Computed values

| crystal | case | method | remark | reaction energy for separately adsorbed reactants and products [eV] |
|---|---|---|---|---|
| elementary step HCOOH* → COOH* + H* on F-covered Mo(110) with 10.7 preadsorbed F atoms per nm² | slab area 1.12 × 10⁻¹⁴ cm² per cell | optB88-vdW//rev-vdW-DF2 | not checked against measurements; the layer rearranges into a higher form than its reference, and a lower one may exist; the layer has a lower arrangement that the search missed | -0.52 |